At the r2SCAN level, a Zn atom (bonded to 4 O; 2.36 Å from the defect) at interstitial H (charge -1; as H on metal; nearest metals Ga at 1.6 Å, Zn at 2.4 Å, Ga at 3.3 Å, Zn at 3.4 Å and Zn at 3.5 Å) in low-density amorphous InGaZnO₄ (4.75 g/cm³) (remark: such values missed their lab check; a learned potential made the glass; usually not the lowest form at this charge) shows a quadrupole coupling C_Q of ⁶⁷Zn of -27.6 MHz and a field-gradient asymmetry η of 0.72.